Calculated properties

At the DFT-r2SCAN level, RbAlO2 (space group I-42d, No. 122) shows a calculated band gap Eg of 4.75 eV.